DFT results

Be₂GeSiP₄ (space group I-4, No. 82)
functional: PBEsol, with HSE06's band energies
weighted electron mobility, the mobility times the density-of-states mass to the power 3/2: 180 cm²/(V s)
electron mobility along c: 680 cm²/(V s)

LiNbO3-type ZnSnO₃ (space group R3c, No. 161)
functional: PBEsol, with HSE06's band energies
weighted electron mobility, the mobility times the density-of-states mass to the power 3/2: 29 cm²/(V s)
electron mobility along c, where the crystal is tetragonal, trigonal or hexagonal: 220 cm²/(V s)

CsZnP (space group P63/mmc)
functional: PBEsol, with HSE06's band energies
weighted electron mobility, the mobility times the density-of-states mass to the power 3/2: 88 cm²/(V s)
electron mobility along c, where the crystal is tetragonal, trigonal or hexagonal: 90 cm²/(V s)

NaTbSe₂ (space group R-3m, No. 166)
functional: PBEsol, with HSE06's band energies
weighted electron mobility, the mobility times the density-of-states mass to the power 3/2: 58 cm²/(V s)
electron mobility along c: 34 cm²/(V s)

TbBiSe₃ (space group R3m, No. 160)
functional: PBEsol, with HSE06's band energies
weighted electron mobility, the mobility times the density-of-states mass to the power 3/2: 24 cm²/(V s)
electron mobility along c: 41 cm²/(V s)

3R-CuAlO₂
functional: PBEsol, with HSE06's band energies
weighted electron mobility, the mobility times the density-of-states mass to the power 3/2: 110 cm²/(V s)
electron mobility along c, where the crystal is tetragonal, trigonal or hexagonal: 240 cm²/(V s)